formula & symmetry & case & functional & remark & substitutional energy [eV] \\
\hline
CdSeTe$_3$Zn$_3$ & R3m, rhombohedral & gallium on the cadmium site (GaCd), sublattice concentration 1/4 & PBEsol & - & 0.94 \\
Pt$_2$Se$_5$TaTe & Cm, monoclinic & antimony on the tellurium site (SbTe), sublattice concentration 1/6 & r²SCAN+D3(BJ) & doubtful: the cells may differ in a second way, such as a distortion that only some of them made, so their differences needn't come from the stated change & 0.45 \\
titanium oxide Ti$_6$O & C2/m, monoclinic & boron on the oxygen site (BO), sublattice concentration 1/4 & BLYP & doubtful: it includes the strain energy of another functional's geometry & 5.43 \\
titanium vanadium oxide Ti$_3$VO$_8$ & P2/m, monoclinic & chlorine on the oxygen site (Cl$_\text{O}$) (site 4 of 4), sublattice concentration 1/32 & HSE06 & - & 2.45 \\
Ni$_2$AgCuIn$_8$ intermetallic & P422, tetragonal & cobalt on the nickel site (CoNi) (site 2 of 2), sublattice concentration 1/4 & r²SCAN+rVV10 & - & 0.73 \\
ordered Mg$_{2.5}$Zn$_{0.5}$N$_2$ & Pmmn, orthorhombic & arsenic on the nitrogen site (AsN) (6-fold site), sublattice concentration 1/16 & PET-OMat-S (machine-learned potential) & - & 1.49 \\
cubic BaO$_3$Zr & - & yttrium on the barium site (YBa), sublattice concentration 1/8 & rev-vdW-DF2 & doubtful: it includes the strain energy of another functional's geometry & 1.60 \\
HfAuIn & P-6m2 & Cu substituting for Au, 1 in 12 & SevenNet-l3i5 (machine-learned potential) & - & 0.38 \\
Mn5Si3-type Si$_3$Zr$_5$ & - & niobium on the zirconium site (NbZr) (8-fold site), sublattice concentration 1/20 & r2SCAN & - & 0.11 \\
IrAl$_3$ intermetallic & P4$_2$/mnm, tetragonal & platinum on the iridium site (PtIr), sublattice concentration 1/8 & HSE06 & doubtful: it includes the strain energy of another functional's geometry & 0.59 \\
CsRbTe & P4/nmm & Se substituting for Te, 1 in 8 & r2SCAN & - & -0.07 \\
tetradymite-type Sb$_2$SeTe$_2$ & - & yttrium on the antimony site (YSb), sublattice concentration 1/14 & rVV10 & - & -3.47 \\
Ti4MoC5 & R-3m & N substituting for C (site 1 of 3), 1 in 20 & HSE06 & - & -1.88 \\
Ru$_3$AuAl$_4$ intermetallic & Pmmm, orthorhombic & palladium on the ruthenium site (PdRu) (14-fold site), sublattice concentration 1/12 & r2SCAN & - & -0.05 \\
VSn2TaSe8 & P2/m & Sb substituting for Se (next to 1 Sn and 2 Ta), 1 in 16 & SevenNet-l3i5 (machine-learned potential) & doubtful: it includes the strain energy of another functional's geometry & 1.63 \\
Ti$_2$NbSn intermetallic & P4$_2$/mmc, tetragonal & zirconium on the niobium site (ZrNb), sublattice concentration 1/8 & PBEsol & - & -0.16 \\